L12 PtAu3 in Pm-3m
functional: SevenNet-0 (machine-learned potential)
average volume per atom: 17.4 Å³/atom

AgAl in R-3m, (11-20) surface, 8.7 Å film
functional: EAM (force field)
E_surf: 1.12 J m-2

hcp Al(10-10), 14.8 Å film
functional: MS2
density of electronic states g(E) within roughly 0.4 eV on either side of the Fermi level: 0.438 states/eV per atom

Zn2Cd2S3Se in Amm2
functional: DFT-r2SCAN
mixing energy relative to Zn4S3Se and Cd4S3Se in the Amm2 structure: 16.77 meV per atom

CsCl-type RuSi in Pm-3m, Ge(Si) center, 1 in 16
functional: PW91
remark: doubtful: it includes the strain energy of another functional's geometry
substitution energy E_sub: 0.84 eV

Zn4SnSiO8 in F-43m, N(O) center (1-fold site), 1 in 32
functional: DFT-r2SCAN
net spin magnetization integrated over the cell: 1 μB
maximum local spin moment: 0.395 μB

Na2ThF6 in P-62m
functional: DFT-PBEsol
average volume per atom: 13.1 Å³/atom

K2Sb4S7 in C2/c, Si substituting for Sb (4-fold site), 1 in 8
functional: DFT-r2SCAN
average distance from the impurity site to the 4 nearest atoms: 2.139 Å
per-atom volume change ΔV/V0: -1.601 %

2H-CuInO2 in P63/mmc, Va(Cu) (q = 0) center, 32-atom cell
functional: r2SCANh+D4
computed largest energy gap near the Fermi level: 0.989 eV
computed highest occupied to lowest unoccupied eigenvalue gap: 0.000 eV
net spin magnetization integrated over the cell: 1 μB
maximum local spin moment: 0.166 μB

LaScTaNbO8 in Cm
functional: DFT-PBEsol
Ta–neighbour distance averaged over the 6 closest atoms: 1.989 Å
Nb–neighbour distance averaged over the 6 closest atoms: 1.990 Å

MgInAlO4(11-20) in R3m, 8.2 Å film
functional: DFT-PBEsol
conduction band minimum below the vacuum level: 3.87 eV

CaCd2C3N6(010) in C2/m, 16.0 Å film
functional: DFT-PBEsol
conduction band minimum below the vacuum level: 2.74 eV

Y2Ga2AlInN6 in P1
functional: MACE-MPA-0+D3(BJ) (machine-learned potential)
average volume per atom: 13.7 Å³/atom

Se in P3121
functional: PBE+D3(BJ)
lattice constant a: 4.059 Å
unit cell dimension c: 5.130 Å
experimental value: a = 4.36, c = 4.95 Å (gray (hexagonal))

TiSb2 in I4/mcm, H(i) (q = 0) center, 24-atom cell, Sb-rich
functional: DFT-PBE
remark: doubtful: it includes the strain energy of another functional's geometry
E_form: 1.05 eV

ordered PtTe0.5S1.5 in P-3m1
functional: rVV10
remark: doubtful: the cell and its end members may not have kept one structure
mixing energy relative to PtS2 and PtTe2 in the P-3m1 structure: 28.50 meV per atom

Mg2SnSiO6 in R3
functional: DFT-PBEsol
remark: doubtful: it includes the strain energy of another functional's geometry
mixing energy relative to MgSiO3 and MgSnO3 in the R-3 structure: 29.52 meV per atom

Ti2CN in R-3m, N(C) (q = 0) center, 28-atom cell
functional: DFT-PBE
density of electronic states g(E) within roughly 0.4 eV on either side of the Fermi level: 0.326 states/eV per atom

Hf2S2TeSe in P-1
functional: SevenNet-l3i5 (machine-learned potential)
remark: doubtful: it includes the strain energy of another functional's geometry
formation energy: -1.33 eV per atom

LuH2 in I4/mmm, Va(Lu) (q = 0) center, under -2% of biaxial strain in the (001) plane, 24-atom cell, H-rich
functional: optB88-vdW
remark: doubtful: it includes the strain energy of another functional's geometry
E_form: 1.03 eV

Hf2ZrS6, sheet
functional: WC
computed band-gap energy: 1.07 eV

CrMn2O6 in Cmce, nanosheet, 1 layer
functional: LDA+U
computed band-gap energy: 0.64 eV

YNbSi4 in C2, Ta(Nb) center, 1 in 5
functional: DFT-PBE
remark: doubtful: the average over energy may be far from the value at the Fermi level itself, and can even change the other way
density of electronic states g(E) within roughly 0.4 eV on either side of the Fermi level: 0.269 states/eV per atom

hexagonal WSi2(0001), 4.4 Å film
functional: DFT-PBEsol
work function φ: 4.49 eV
experimental value: WSi2 (I4/mmm): work function = 4.62 eV